DFT results

A Zn atom (bonded to 4 O; 3.85 Å from the defect) at an O vacancy holding two H (charge 0; as two H on metals; the missing O was bonded to 4 In; nearest metals In at 2.2 Å, In at 2.3 Å, In at 2.4 Å, In at 2.8 Å and Zn at 3.0 Å) in a-In–Ga–Zn–O with cation ratio In:Ga:Zn = 2:1:3 was studied in HSE06 on r2SCAN geometries (remark: such values missed their lab check; a learned potential made the glass), where its C_Q(⁶⁷Zn) equals -14.7 MHz.
Within rev-vdW-DF2, 2Cl_S (adjacent sites, opposite S planes) in freestanding 1L 2H-WS$_{2}$ (remark: not checked against measurements) is found to have a binding energy E$_{b}$ for neutral defects (positive if bound) of 0.52 eV.
Within PBEsol ΔSCF on r2SCAN+rVV10 geometries, a surface O atom (bonded to H and Si, and to Fe of the adsorbate; level with the adsorbate-free surface's top heavy atom) beside the adsorbed product of the step O-Fe(C5H5)* + H2O → O-Fe(OH)* + CpH (earlier: FeCp2 binds at O-H and loses Cp as CpH) on α-cristobalite SiO2(101) with 4.9 single silanols per nm² (coverage 0.61 per nm²) (remark: its lab check passed, but had no case like this; the product may have lower forms; less sure, as electrons probably drifted into a level that the hole pulls down) is found to have an E$_{B}$(O 1s) (adsorbate-free surface E$_{vac}$ = 0, calibrated to one experimental line) of 539.29 eV and an oxygen 1s core-electron binding energy shift (ΔCEBE) from the same level in the substrate of 1.35 eV.
H atom transfer from adsorbed COH to the Al-terminated NiAl(100) surface, leaving CO* was studied in harmonic transition-state theory on RPBE//rev-vdW-DF2 (remark: only an estimate, as no saddle converged), where its log10(k$_{1}$/s⁻¹), forward step, T = 200 °C equals 2.4, its log10(k$_{1}$/s⁻¹), forward step, T = 300 °C equals 4.0, its log10(k$_{1}$/s⁻¹), forward step, T = 400 °C equals 5.2 and its log10 of the reverse rate coefficient in s⁻¹ per surface site at 300 °C, for unit coverages of the reacting species equals -4.1.
Within ωB97M-V//ωB97X-D3(BJ), the gas-phase dissociative electron attachment e⁻ + Co(CO)2(NO)(NCMe) → Co(CO)2(NCMe)⁻ + NO (NCMe: acetonitrile) (remark: not checked against measurements; the double hybrid and the other functionals disagree; spin-contaminated) is found to have a thermodynamic threshold energy at 0 K of 0.13 eV.
Within rev-vdW-DF2//r2SCAN+rVV10, the reaction Zn(C2H5)2(g) → ZnC2H5* + C2H5* (dissociative adsorption; ZnC2H5 goes to the As atom and C2H5 to the In atom) at a threefold atom at the trench's edge and the dimer atom that it bears (bare In and bare As) on clean β2(2×4) reconstruction of InAs(001) (in-plane supercell area 2.96 nm²) (remark: not checked against measurements) is found to have an E$_{ads}$ before reaction (negative = bound) of -0.79 eV and a ΔE$_{rxn}$ from the separated reactants to the product of -0.96 eV.
Within HSE06 on r2SCAN geometries, an In atom (bonded to 5 O and 1 H; to 5 O without the defect; 1.91 Å from the defect) at interstitial H (charge -1; as H on metal; nearest metals Ga at 1.7 Å, In at 1.9 Å, Ga at 3.1 Å, Ga at 3.2 Å and In at 3.2 Å) in amorphous In-Ga-O with In:Ga = 1:2 (remark: such values missed their lab check, which had only other elements; a learned potential made the glass; usually not the lowest form at this charge; includes a lasting rearrangement of the glass) is found to have a ¹¹⁵In NQCC (C_Q) of 135 MHz.
a short-circuited capacitor of tetragonal P4mm PbZr$_{0.5}$Ti$_{0.5}$O$_{3}$(001) with Co-terminated CoAl(001) electrodes (17 cation planes thick, ending in (Zr,Ti)O2, ordered alloy, CsCl-type CoAl strained to fit the film, abrupt single-domain model) was studied in PBEsol with a finer k-mesh on r2SCAN+rVV10 geometries (remark: the same calculation in HSE06 missed its lab check; sensitive to spin; a band edge is near the Fermi level in r2SCAN+rVV10, so carriers may spill into the film), where its electron barrier Φ$_{e}$ at the interface with negative bound polarization charge equals 1.15 eV, its electron barrier Φ$_{e}$ at the interface with positive bound polarization charge equals -0.01 eV, its hole barrier height for polarization directed away from the interface equals 1.26 eV and its E$_{F}$ − E$_{V}$ at the interface that the polarisation points towards equals 2.42 eV.
The recoil ejection of Mo from the surface of clean Mo(100) surface after addition of 1.3 N/nm² (Mo given 6.792 eV along the outward surface normal, 9 Mo-Mo and 1 Mo-N bonds to the rest of the surface, Δz = 0.60 Å below the highest atom, 0.79 nm² cell, 0 K, single run) was studied in r2SCAN molecular dynamics, where its displacement of Mo along the outward surface normal after 169.25 fs equals 3.52 angstrom and its displacement of Mo along the outward surface normal after 222.58 fs equals 4.01 angstrom.
monoclinic (P21/c) Hf0.5Zr0.5O2 with Si on 6.25% of the cation sites and Ce on 6.25% of the cation sites (stress-free, one quasi-random Hf14Zr14Si2Ce2O64 cell) was studied in PBEsol (remark: not checked against measurements; the monoclinic phase is strongly distorted), where its shortest lattice parameter of the pseudocubic cell equals 5.129 angstrom, its length of the middle pseudocubic axis equals 5.144 angstrom and its pseudocubic long-axis length equals 5.362 angstrom.
The reaction CoCp(CO)2 → Co(C5H5)(CO)* + CO (neutral ligand's displacement) on hydroxyl-covered α-Al$_{2}$O$_{3}$(0001) surface bearing 15.3 bridging OH groups nm⁻² (in-plane supercell area 1.37 nm²) was studied in transition-state theory on rev-vdW-DF2//r2SCAN+rVV10 (remark: not checked against measurements; a spin crossing wasn't calculated; a structure isn't fully relaxed; its electronic state is in doubt), where its log10(rate/s⁻¹) per free site from the gas at 1 Torr, 100 °C equals -15.4, its log10(rate/s⁻¹) per free site from the gas at 1 Torr, 200 °C equals -11.9, its log10(rate/s⁻¹) per free site from the gas at 1 Torr, 300 °C equals -9.6, its log10(rate/s⁻¹) per free site from the gas at 1 Torr, 400 °C equals -8.0, its log10 of the rate constant in s⁻¹ from the adsorbed state at 100 °C equals -11.0 and its log10 of the rate constant in s⁻¹ from the adsorbed state at 200 °C equals -5.8.
Within PBEsol, Ta diffusion along the Σ13 (31-40)[0001] symmetric tilt grain boundary in hcp Ru (remark: the same calculation in r2SCAN missed its lab check; may depend on the cell's width) is found to have an activation energy difference relative to bulk diffusion, along the easiest direction of -1.86 eV and a lowest grain-boundary diffusion activation energy relative to bulk, including the segregation energy of -2.87 eV.
Within HSE06 on r2SCAN geometries, an In atom (bonded to 6 O; 2.36 Å from the defect) at an O vacancy (charge +2; the missing O was bonded to 1 In and 2 Ga; nearest metals Ga at 2.1 Å, Ga at 2.3 Å, In at 2.4 Å, Ga at 3.1 Å and Ga at 3.2 Å) in amorphous In-Ga-O with In:Ga = 1:5 (remark: such values missed their lab check, which had only other elements; a learned potential made the glass; includes a lasting rearrangement of the glass) is found to have a ¹¹⁵In NQCC (C_Q) of 301 MHz.
Within RPBE, a threefold-coordinated Si atom bonded to two O and one Si near the interface of SiO$_{2}$ on Si$_{0.75}$Ge$_{0.25}$(110) strained to the in-plane lattice constant of Si (1.4 Å into the amorphous SiO2 from interface 1, total charge 0, reaction: Si-F + H2O → Si-OH + HF) (remark: one path at one site in one model; an end point may not be fully relaxed; more than one step, with one saddle converged; not checked against measurements) is found to have a ΔE$_{TS}$ relative to a lone neutral passivated DB and H$_{2}$O gas of 1.72 eV.
TS1 for HF cleavage of the Si-O bond in Si(CH$_{3}$)F$_{2}$-OSiH$_{3}$, a cluster model of low-k organosilicate glass, in water (3 further explicit waters, etchant at 1 mol/L, associative path; at this point: Si-F forms and 2 H transfers) was studied in ωB97M-V/SMD//B3LYP-D4, where its Si-O WBO (bond to leaving group) equals 0.72, its intrinsic atomic orbital partial charge on the central silicon atom equals 1.91 e, its IAO-derived partial atomic charge on the O being displaced equals -1.00 e and its forming-bond Si–F Wiberg index equals 0.19.
Within r2SCAN+rVV10//rev-vdW-DF2, the reaction Si2H6* → 2 SiH3* on Ni-terminated δ-Ni2Si(100) (axes b < a < c) precovered with 13.4 Si per nm² (slab cell with a surface area of 1.05 nm²) (remark: the same calculation in rev-vdW-DF2 missed its lab check on clean surfaces' barriers; the clean surface was searched harder than the layer; it binds differently on the clean surface) is found to have an E$_{TS}$(covered) − E$_{TS}$(clean), both relative to the gas phase of 3.32 eV.